First-principles data

| crystal | system | theory | remark | reaction barrier measured from the adsorbed reactant [eV] |
|---|---|---|---|---|
| the reaction OH* → H* + O* on Al/Co-terminated CoAl(110) | - | optB88-vdW//rev-vdW-DF2 | the same calculation in rev-vdW-DF2 missed its lab check | 0.80 |
| reaction Ni(dmap)* → Ni(CH3N(CH3)CH2C(CH3)O)* + H* on Si-terminated NiSi2(111) | dmap: 1-dimethylamino-2-propoxide | r²SCAN+rVV10//rev-vdW-DF2 | the same calculation in rev-vdW-DF2 missed its lab check; the barrier may be too low, as DFT didn't follow the whole path | 1.57 |